Simulation summary

When simple cubic bismuth (at 0.5 GPa) is calculated with PW91, the calculated band gap is 0.00 eV. In the lab, Bi (phase not stated) shows a band gap of 0.8 eV (monolayer, planar honeycomb bonded to SiC(0001), topologically nontrivial gap).
When Sn5Ge7 (space group #5) is calculated with HSE, the calculated E_g^dir is 0.594 eV.
When a sheet of tantalum disulfide (+1% biaxial strain in its plane) is calculated with GGA-PBEsol, the density of states N(E) averaged over approximately E_F ± 0.2 eV is 0.749 states/eV per atom, the energy difference ΔE with respect to the unstrained lattice is 3.017 meV atom⁻¹ and the average in-plane stress σ_2D (+ tensile, − compressive) is 1.577 N/m.
We ran GGA-PBE on PdNiSi2 (space group #99) and found that its calculated band gap is 0.00 eV.
We ran LDA on open-framework silicon (Si24) and found that its lowest zone-center optical phonon frequency (negative if imaginary) is 55.16 cm^-1.
We ran r²SCAN on In7P4As2Sb (space group #8) and found that its effective mass of electrons is 0.04 m_e.
We ran GGA-PBE on ordered Sn0.875Si0.125 (space group #215) and found that its formation energy is 0.06 eV atom⁻¹.
We ran GGA-PBE on VPtS4 (space group #10) (on the lattice of VPtSe4) and found that its net magnetization is 0.19 μB/atom.
When niobium(V) oxide (space group #25) (+1% biaxial strain in the (010) plane) is calculated with GGA-PBEsol, the longest Nb–neighbour distance in the first coordination sphere is 2.282 Å and the strain perpendicular to the (010) plane is -0.628 %.
We ran AM05 on Ge3SiO8 (space group Cmmm) (+1% biaxial strain in the (100) plane) and found that its effective mass of electrons is 0.24 m_e.
We ran HSE06+D3(BJ) on a sheet of ordered Sn0.5Ge0.5Te2 (remark: doubtful: this k-mesh is coarse for a metal) and found that its vacuum work function is 5.21 eV.
We ran GW (G0W0@PBE) on HfNiSi (space group F-43m) (-0.75% biaxial strain in the (001) plane) and found that its calculated band gap is 1.24 eV.